DFT results

MnNiP in No. 189
functional: DFT-r2SCAN
magnetic moment: 0.95 μB/atom